According to r2SCAN+rVV10, AlGaSbSe (space group P-3m1) (orbitals: Al Ga Sb Se) has a relative contribution of aluminum s orbitals to the Fermi-level density of states of an unsupported layer of 3 %, a relative Al p orbital weight at the Fermi energy of a free-standing single layer of 5 %, a relative contribution of gallium s orbitals to the Fermi-level density of states of an unsupported layer of 0.00 %, a relative Ga p orbital weight at the Fermi energy of a free-standing single layer of 16 %, a relative contribution of antimony s orbitals to the Fermi-level density of states of an unsupported layer of 0.00 % and a relative Sb p orbital weight at the Fermi energy of a free-standing single layer of 72 %.